With r2SCAN, we obtain for PtTa (Cmcm) (-3% isotropic strain within the (010) plane) a longest Ta bond length in the first coordination shell of 2.878 Å and an out-of-plane strain normal to (010) of 3.036 %.